Calculated properties

## aqueous cleavage of the Si-N bond of Si(SiH3)(NH2)2-NHSiH3 (a cluster model of silicon-rich nitride) by HF, 3 additional explicit water molecules, 1 M etchant, associative mechanism
LC-ωPBE-D3(BJ)/SMD//B3LYP-D4 results
remark: this method missed its lab check; in ωB97M-V/SMD it lies below a neighboring minimum, so is no barrier from that side
Gibbs energy of the first transition state relative to the separated reactants (Si-F forms, 25 °C): 5.5 kJ/mol
Gibbs energy of the second transition state relative to the separated reactants (2 H transfers, 25 °C): -6.5 kJ/mol
Gibbs energy of the fourth transition state relative to the separated reactants (H transfer, 25 °C): -23.6 kJ/mol
Gibbs energy of the sixth transition state relative to the separated reactants (Si-N breaks, 25 °C): -15.5 kJ/mol

## CCF3/Ir(111)
rev-vdW-DF2 results
net Bader charge on the adsorbate: -0.47 e
work function change on adsorption (one adsorbate per 1.03 nm²): 0.33 eV
highest harmonic wavenumber of the adsorbate: 1177 cm-1

## 5-atom W cluster on TiN(111), with a full layer of O in the places of the next N, and H on one O in three, lowest-energy structure found, unreacted with the surface
DFT (PBEsol) results
remark: the same calculation in r2SCAN+rVV10 missed its lab check; rests on an intact structure that is metastable against reacting with the surface; an idealized termination
binding energy per atom against isolated adatoms (positive if bound): 2.07 eV
energy to detach one atom as an isolated adatom: 4.03 eV
energy per atom relative to the bulk metal: 3.42 eV
binding energy per atom against free atoms (positive if bound): 5.72 eV
energy to split into adsorbed clusters of 3 and 2 atoms: 6.26 eV

## Fe:Hf0.5Zr0.5O2 in the antipolar Pbca phase, 6.25 cation% Fe, with compensating V_O on 1.56% of O sites, relaxed lattice parameters and positions (zero stress), one Hf15Zr15Fe2O63 SQS, no configurational averaging
r2SCAN meta-GGA results
remark: not checked against measurements
shortest edge of the pseudocubic cell: 5.021 Å
middle edge of the pseudocubic cell: 5.082 Å
longest edge of the pseudocubic cell: 5.231 Å

## a 2-atom Rh cluster on bare Si(100), with buckled dimers (p(2×2)), lowest form found, including any reaction with the surface
r2SCAN+rVV10 results
remark: it reacts with the surface, and a lower structure may well be missing
shortest Rh-Rh distance within the cluster: 3.13 Å
shortest distance to a surface Si atom: 2.18 Å
net Hirshfeld spin moment on the cluster: 0.0 μB
adhesion energy against the free cluster frozen in this shape (positive if bound): 9.73 eV

## Ru(EtCp)2 adsorbed on bare NiSi(010), in the setting Pnma, whose b is the shortest axis, non-dissociative adsorption, θ = 0.44 nm⁻²
r2SCAN+rVV10 results
remark: not checked against measurements; the thin slab distorts; the surface is metastable, as it has a lower form
adsorption energy (negative if bound): -1.21 eV

## gas-phase ion-pair formation e⁻ + SiMe(OH)2 → Si(OH)2⁺ + CH3⁻ + e⁻
CCSD(T)//ωB97X-D3(BJ) results
remark: not checked against measurements
thermochemical threshold energy at 0 K: 10.76 eV

## InGaZnO4 with an amorphous structure, Zn atom (bonded to 4 O at 1.92 to 2.02 Å), defect-free, melt-quenched sample 8
HSE06 on r2SCAN geometries results
remark: such values missed their lab check; a learned potential made the glass
quadrupole coupling C_Q of ⁶⁷Zn: 19.0 MHz

## a-HfO2 (6.7 OH nm⁻²) with coadsorbed MoF5* + F* from MoF6 (one surface O abstracted by Mo in the relaxed structure), H2 adsorbed, at a gas pressure of 10 Pa, in a 1.19 nm² simulation cell
transition-state theory on HSE06-D3(BJ)//r2SCAN+rVV10 results
remark: not checked against measurements; one patch of a glass that a learned potential made; the precursor's own reaction is doubtful
log10 of the equilibrium fractional coverage by the intact molecule, ignoring reactions (250 °C): -8.0

## CHNH adsorption on Ru/Si-terminated CsCl-type RuSi(110)
rev-vdW-DF2 results
remark: this method missed its lab check
formation energy (against CH4(g), NH3(g) and H2(g)): 1.54 eV

## wurtzite AlN, O-for-N substitution paired with a Hf-for-Al substitution (O_N–Hf_Al), lowest formation energy configuration for each q
DD-r2SCAN results
remark: not checked against measurements
relaxation volume (charge +1, Fermi level at the valence band top): 8.3 Å³
relaxation volume (charge +1, Fermi level at the conduction band bottom): 15.3 Å³
slope of the formation energy with tensile biaxial strain in the (001) plane (charge +1, Fermi level at the valence band top): -105 meV/%
slope of the formation energy with tensile strain under uniaxial stress along [100] (charge +1, Fermi level at the valence band top, minimum over orientations): -51 meV/%
slope of the formation energy with tensile strain under uniaxial stress along [100] (charge +1, Fermi level at the valence band top, maximum over orientations): -21 meV/%

## 4H-SiC, O-for-C substitution paired with a N-for-C substitution (O_C–N_C), 4H structure, charge state +1, defect point group C1
HSE06 at r2SCAN's lattice results
mean distance from O to 3 Si neighbours (for the defect's O): 1.802 Å
mean distance from N to 3 Si neighbours (for the defect's N): 1.808 Å

## Ti-for-W substitution in amorphous WN, sample mean, one value per site
PBEsol on r2SCAN geometries results
remark: not checked against measurements; a learned potential made the glass; some hops don't start from their lowest state; sites were chosen for an easy hop of the host's atom
binding energy to a neighbouring W vacancy (positive if they attract): -0.21 eV
barrier to hop into a neighbouring W vacancy: 0.60 eV
activation energy of the vacancy hop relative to W's own (barrier difference less binding): -0.38 eV

## O-Ru(CO)3(tmm·H)* on amorphous Ta2O5 (4.7 OH nm⁻²) formed by chemisorption of Ru(tmm)(CO)3 at a surface O-H site, reaction Ru(CO)3(tmm·H)* + H2 → RuH(CO)3(tmm·H)* + H* (with that H on an atom that held the fragment, and then RuC7H8O3 leaves to the gas), at a gas pressure of 10 Pa, in a 1.27 nm² simulation cell
transition-state theory on rev-vdW-DF2//r2SCAN+rVV10 results
remark: not checked against measurements; one patch of a glass that a learned potential made; the slab has a lower form
Arrhenius activation energy of the reaction from the adsorbed state (250 °C): 1.07 eV
log10 of the rate constant of the reaction from the adsorbed state in s⁻¹ (250 °C): 1.0
log10 of the reverse rate constant in s⁻¹ (250 °C): -0.3
Arrhenius activation energy of desorption of the gaseous product (250 °C): 0.82 eV
log10 of the rate constant of desorption of the gaseous product in s⁻¹ (250 °C): 11.3
log10 of the reaction probability per collision (250 °C): -9.9

## AbA-BcB-CaC-BcB stacked 4L WS2, stacking order: bottom → top, anions: uppercase
optB86b-vdW results
remark: not checked against measurements
spacing between the facing atomic planes of layers 1 and 2 (from the bottom): 3.067 Å
spacing between the facing atomic planes of layers 2 and 3 (from the bottom): 3.064 Å
spacing between the facing atomic planes of layers 3 and 4 (from the bottom): 3.066 Å

## non-crystalline In-Ga oxide of metal composition In:Ga = 1:1, hydroxyl's O at an O vacancy holding two H (charge +2)
LAK on r2SCAN geometries results
remark: such values missed their lab check; a learned potential made the glass; some sites aren't minima in HSE06
size of the quadrupole coupling C_Q of ¹⁷O (mean over 4 sites): 6.06 MHz
size of the quadrupole coupling C_Q of ¹⁷O (lowest of 4 sites): 5.42 MHz
size of the quadrupole coupling C_Q of ¹⁷O (highest of 4 sites): 7.56 MHz
scatter (1σ) of the size of the quadrupole coupling C_Q of ¹⁷O (over 4 sites): 1.01 MHz